Computed values

When ScNi4Zn (F-43m) is calculated with HSE06, the density of electronic states g(E) within roughly 0.4 eV on either side of the Fermi level is 0.367 states/eV per atom.

We ran HSEsol on Ag2Cd2InGa (Pm) and found that its density of electronic states g(E) within roughly 0.4 eV on either side of the Fermi level is 0.232 states/eV per atom.

When Co2AlSi2 (P-3m1) is calculated with HSE06, the density of electronic states g(E) within roughly 0.4 eV on either side of the Fermi level is 0.232 states/eV per atom.

We ran SCAN on B27 TiSi and found that its density of electronic states g(E) within roughly 0.4 eV on either side of the Fermi level is 0.372 states/eV per atom.

We ran WC on MoWB4 (R3m) (periodic 1/1 multilayer) and found that its density of electronic states g(E) within roughly 0.4 eV on either side of the Fermi level is 0.288 states/eV per atom.

When Li4Ni (I4/mmm) is calculated with PBEsol (remark: doubtful: the average over energy may be far from the value at the Fermi level itself, and can even change the other way), the density of electronic states g(E) within roughly 0.4 eV on either side of the Fermi level is 0.685 states/eV per atom.

When Ba2AgIrS4 (C2/m) (1 + 1 superlattice) is calculated with PBEsol, the density of electronic states g(E) within roughly 0.4 eV on either side of the Fermi level is 0.737 states/eV per atom, the Voigt–Reuss–Hill shear modulus is 20.39 GPa, the Young's modulus E in the Hill approximation is 53.30 GPa, the highest Γ-point phonon frequency of the simulation cell is 348.1 cm^-1, the Poisson's ratio from the Hill-averaged bulk and shear moduli is 0.307 and the speed of sound (longitudinal, polycrystalline) is 3.513 km s⁻¹.

When BaSrHgSn (P4/mmm) (1 + 1 superlattice) is calculated with r²SCAN, the density of electronic states g(E) within roughly 0.4 eV on either side of the Fermi level is 0.506 states/eV per atom.

We ran PBEsol on WPtRhCo (Ama2) (1 + 1 superlattice) and found that its density of electronic states g(E) within roughly 0.4 eV on either side of the Fermi level is 0.863 states/eV per atom, its spin polarisation near the Fermi level is -6.51 % and its maximum local spin moment is 0.473 Bohr magnetons.

When InTe (P63/mmc) is calculated with SCAN, the density of electronic states g(E) within roughly 0.4 eV on either side of the Fermi level is 0.305 states/eV per atom.

When Mn3Fe3Ge2 (Pmmm) (periodic 1/1 multilayer) is calculated with PBEsol (remark: doubtful), the density of electronic states g(E) within roughly 0.4 eV on either side of the Fermi level is 0.906 states/eV per atom, the spin polarisation near the Fermi level is 36.68 % and the maximum local spin moment is 2.387 Bohr magnetons.

We ran vdW-DF2 on BaSrCoGe (Pm) (periodic 1/1 multilayer) and found that its density of electronic states g(E) within roughly 0.4 eV on either side of the Fermi level is 1.105 states/eV per atom.

When LaCo (P63/mmc) is calculated with r²SCAN, the density of electronic states g(E) within roughly 0.4 eV on either side of the Fermi level is 0.603 states/eV per atom, the spin polarisation near the Fermi level is 11.80 % and the maximum local spin moment is 1.088 Bohr magnetons.

When Ni2CuAl3 (Cmmm) is calculated with r²SCAN, the density of electronic states g(E) within roughly 0.4 eV on either side of the Fermi level is 0.274 states/eV per atom.

When Au2In2Bi (P-3m1) is calculated with rMS-RPBEl, the density of electronic states g(E) within roughly 0.4 eV on either side of the Fermi level is 0.403 states/eV per atom.

We ran LDA on SnTeSe (P3m1) (periodic 1/1 multilayer) and found that its density of electronic states g(E) within roughly 0.4 eV on either side of the Fermi level is 0.557 states/eV per atom.